{"formula": "Cs2TaBrCl3I2", "sg": "Fmm2", "xc": "r2SCAN+SOC", "remark": "doubtful: a missing or small moment may come from starting with too little spin, or none", "DOS within ~0.4 eV of EF [states/eV per atom]": 0.618}
{"formula": "monoclinic Ti₃MoN₂", "sg": "C2/m, no. 12", "xc": "r2SCAN meta-GGA", "DOS within ~0.4 eV of EF [states/eV per atom]": 0.552}
{"formula": "cubic W₆IrCo", "sg": "Pm-3, no. 200", "case": "neutral cobalt vacancy, calculated in a cell of 32 atoms", "xc": "r2SCAN meta-GGA", "DOS within ~0.4 eV of EF [states/eV per atom]": 0.909, "spin polarization P close to the Fermi level [%]": -1.26, "net spin magnetic moment per cell [μB]": 8.086, "max. atomic spin moment ms [μB]": 1.744}
{"formula": "triclinic HfSnPt₂Se₈", "sg": "P-1, no. 2", "xc": "HISS", "DOS within ~0.4 eV of EF [states/eV per atom]": 0.098}
{"formula": "MgAg6Bi", "sg": "P-6m2", "case": "neutral Bi-on-Ag antisite (site 2 of 2), 24-atom cell", "xc": "HSE06 hybrid DFT", "DOS within ~0.4 eV of EF [states/eV per atom]": 0.264}
{"formula": "tetragonal Y₂Sc₂O", "sg": "P4/mmm, no. 123", "case": "lutetium dopant on a scandium site (12-fold site), site fraction 1/12", "xc": "HSE06 hybrid DFT", "DOS within ~0.4 eV of EF [states/eV per atom]": 0.757}
{"formula": "Ti2CGe", "sg": "R-3m", "xc": "r2SCAN meta-GGA", "DOS within ~0.4 eV of EF [states/eV per atom]": 0.516}
{"formula": "tetragonal Cr₅Ir", "sg": "P4/mmm, no. 123", "xc": "r2SCAN meta-GGA", "remark": "doubtful", "DOS within ~0.4 eV of EF [states/eV per atom]": 0.654, "spin polarization P close to the Fermi level [%]": 76.09, "max. atomic spin moment ms [μB]": 2.631}
{"formula": "trigonal TiTaNb", "sg": "P3m1, no. 156", "xc": "r2SCAN+SOC", "DOS within ~0.4 eV of EF [states/eV per atom]": 1.355}
{"formula": "Co6Hf2ZrSi6", "sg": "Fmmm", "xc": "r2SCAN+rVV10", "DOS within ~0.4 eV of EF [states/eV per atom]": 0.479}
{"formula": "trigonal GeSi₃C₃Sn", "sg": "P3m1, no. 156", "case": "neutral tin vacancy (site 1 of 2), calculated in a cell of 48 atoms", "xc": "r2SCAN meta-GGA", "DOS within ~0.4 eV of EF [states/eV per atom]": 0.138}
{"formula": "Y4SiGeTe2", "sg": "P2/m", "xc": "r2SCAN meta-GGA", "DOS within ~0.4 eV of EF [states/eV per atom]": 0.158}